DFT results

rhombohedral O12 Re1 Sc6 (space group #148)
functional: r2SCAN+rVV10
remark: the magnetic order is undecided
largest atomic moment: 0.44 μB
magnetisation: 0.00 T
lead of parallel spins over the best other order: 0.0 meV per magnetic atom

Ti6Ga2N (space group P4/mmm)
functional: r2SCAN meta-GGA
largest atomic moment: 0.67 μB
magnetisation: 0.00 T
size of the spin polarisation at Fermi level: 0.00 %
lead of parallel spins over the best other order: -12 meV per magnetic atom

rhombohedral C2 Ta1 V1 (space group #166)
functional: r2SCAN meta-GGA
largest atomic moment: 0.57 μB
magnetisation: 0.00 T
size of the spin polarisation at Fermi level: 0.00 %
lead of parallel spins over the best other order: -11 meV per magnetic atom

trigonal F6 Mg1 Ni2 (space group #162)
functional: r2SCAN meta-GGA
largest atomic moment: 1.72 μB
magnetisation: 0.48 T
lead of parallel spins over the best other order: 5 meV per magnetic atom

rhombohedral Hf2 N1 Ti1 (space group #166)
functional: r2SCAN meta-GGA
largest atomic moment: 0.90 μB
magnetisation: 0.00 T
size of the spin polarisation at Fermi level: 0.00 %
lead of parallel spins over the best other order: -43 meV per magnetic atom

PuNi2Ga (space group Pmma)
functional: r2SCAN+rVV10
largest atomic moment: 4.68 μB
magnetisation: 0.00 T
size of the spin polarisation at Fermi level: 0.00 %
lead of parallel spins over the best other order: -14 meV per magnetic atom

hexagonal niobium(IV) telluride (space group #194)
functional: r2SCAN+rVV10
remark: the magnetic order is undecided
largest atomic moment: 0.63 μB
magnetisation: 0.12 T
size of the spin polarisation at Fermi level: 30 %
lead of parallel spins over the best other order: 0.0 meV per magnetic atom

tetragonal Mn2 Pt9 Ta1 (space group #123)
functional: r2SCAN meta-GGA
largest atomic moment: 4.15 μB
magnetisation: 0.63 T
size of the spin polarisation at Fermi level: 21 %
lead of parallel spins over the best other order: 5 meV per magnetic atom